Calculated properties

trigonal InSiS3 in P-31m, p-type transport by HSE06 + spin-orbit coupling -> Seebeck coefficient at 300 K (doping 1e+18 per cm³) 630 μV/K, Seebeck coefficient at 300 K (doping 1e+19 per cm³) 432 μV/K, Seebeck coefficient at 300 K (doping 1e+20 per cm³) 236 μV/K, Seebeck coefficient at 300 K (doping 1e+21 per cm³) 69 μV/K
cubic lanthanum gallate in Pm-3m, p-type transport by r2SCAN + spin-orbit coupling -> Seebeck coefficient at 300 K (doping 1e+18 per cm³) 854 μV/K, Seebeck coefficient at 300 K (doping 1e+19 per cm³) 656 μV/K, Seebeck coefficient at 300 K (doping 1e+20 per cm³) 458 μV/K, Seebeck coefficient at 300 K (doping 1e+21 per cm³) 262 μV/K
alpha-sodium metavanadate, p-type transport by HSE06 + spin-orbit coupling (remark: The holes are so heavy that they may hop rather than move in bands, which the calculation assumes) -> Seebeck coefficient at 300 K (doping 1e+18 per cm³) 758 μV/K, Seebeck coefficient at 300 K (doping 1e+19 per cm³) 559 μV/K, Seebeck coefficient at 300 K (doping 1e+20 per cm³) 362 μV/K, Seebeck coefficient at 300 K (doping 1e+21 per cm³) 172 μV/K
trigonal BaCu2GeS4 in P3121, p-type transport by r2SCAN + spin-orbit coupling -> Seebeck coefficient at 300 K (doping 1e+18 per cm³) 521 μV/K, Seebeck coefficient at 300 K (doping 1e+19 per cm³) 327 μV/K, Seebeck coefficient at 300 K (doping 1e+20 per cm³) 152 μV/K, Seebeck coefficient at 300 K (doping 1e+21 per cm³) 55 μV/K